[OFR2] Mg2HgZnS4 (P3m1): volume per atom = 22 Å^3/atom
[PET-MAD-S 1.6 (machine-learned potential)] PdGa (No. 221) (remark: without LO-TO splitting): top zone-centre optical mode = 154 1/cm
[r2SCAN meta-GGA] ZrIrBi (No. 216): E_f = -0.8 eV/atom
[N12] NaYRuH6 (No. 216): E_f = -0.4 eV/atom